Cs2MnCl4 (C2/m) | rSCAN | calculated largest spacing between adjacent energy levels near the Fermi level: 4.093 eV | calculated energy gap between occupied and unoccupied states: 4.093 eV